Computed values

## lead titanate (PbTiO₃) (Pm3̄m), in the PbHfO₃ lattice
DFT-PBEsol results
remark: doubtful
hole mass (harmonic mean over directions): 1.715 m_e

## InGaAlP₃ (P3m1)
DFT-PBEsol results
hole mass (harmonic mean over directions): 0.238 m_e
shear modulus (Hill average): 41.98 GPa
Young's modulus (Hill average): 106.8 GPa
elastic constant C11: 140.2 GPa
elastic constant C12: 49.22 GPa